First-principles data

| formula | system | method | remark | vertical optical transition energy for electron ionization at q = -2 [eV] |
|---|---|---|---|---|
| m-hafnium(IV) oxide | Ru interstitial, net spin 1 μB at charge -1 and 0 μB at charge -2 | HISS | one charge is never the lowest (negative U); such values missed their lab check | 1.96 |